DFT results

Q: What does rev-vdW-DF2 give for Rh(CH2CHCH2)3* → Rh(CH2CHCH2)2* + CH2CHCH2* on CO-precovered Rh(211) (7.3 CO/nm²) (slab cell with a surface area of 1.78 nm²)?
A: The Rh-C separation at the saddle point for the dissociating bond is 2.39 Å, the modulus of the imaginary harmonic frequency of the transition structure on a rigid slab is 52 cm⁻¹, the net QTAIM charge on the adsorbate in the transition state is 0.27 e and the ZPVE correction to the forward barrier height is -0.02 eV.